Calculated properties

PBE predicts that a two-dimensional structure of tungsten ditelluride (WTe2) (uniaxial strain εxx = +3%, x ∥ shortest lattice vector) has a calculated band gap of 0.95 eV.